DFT results

At the transition-state theory on r2SCAN+rVV10 level, the reaction O-H* + Hf(NMe2)4 → O-Hf(NMe2)3* + HNMe2 (Hf(NMe2)4 = tetrakis(dimethylamido)hafnium) at a full inhibitor layer of benzenethiol (bound by PhSH + OH* → C6H5S* + H2O; 4.2 per nm²) on OH-terminated amorphous HfO2 (6.7 OH nm⁻²) (1.19 nm² supercell, gas pressure 10 Pa) (remark: not checked against measurements; from a constrained structure, not a true saddle; one patch of a glass that a learned potential made; with estimated vibrations) shows a log10 of the forward prefactor in s⁻¹ at 250 °C, with the adsorbed state as the initial state of 9.9 and a log10 of the rate constant from the adsorbed state in s⁻¹ at 250 °C of -19.1.
According to transition-state theory on r2SCAN+rVV10, the reaction Mo(CO)6 → MoC6O6(CH3)* (in which the surface's Si-C bond parts, with what it took from the surface in brackets) on amorphous SiO2 with 4.1 Si-CH3 per nm² (1.45 nm² cell, gas at 10 Pa) (remark: this method missed its lab check on sticking probabilities; may include the release of crowding strain; one patch of a glass that a learned potential made; the slab may have a lower form; with estimated vibrations) has a log10 of the forward prefactor in s⁻¹ at 250 °C, with the adsorbed state as the initial state of 13.7 and a log10 of the rate constant from the adsorbed state in s⁻¹ at 250 °C of -20.1.
At the transition-state theory on r2SCAN+rVV10 level, the reaction [CH2O]* + Mo(NtBu)2(NMe2)2 → NMe2* + [CH2O]Mo(NtBu)2(NMe2)* (Mo(NtBu)2(NMe2)2 = bis(tert-butylimido)bis(dimethylamido)molybdenum) at a full inhibitor layer of trimethoxy(propyl)silane (bound by Si(nPr)(OMe)3 → SiC5H13O2* + CH2O* + ½ H2; 2.0 per nm²), less one molecule per cell, on clean (110) surface of tungsten (1.48 nm² supercell, gas pressure 10 Pa) (remark: not checked against measurements; an unconfirmed saddle; the reference layer relaxed to a lower form; with estimated vibrations) shows a log10 of the forward prefactor in s⁻¹ at 250 °C, with the adsorbed state as the initial state of 13.1 and a log10 of the rate constant from the adsorbed state in s⁻¹ at 250 °C of -0.3.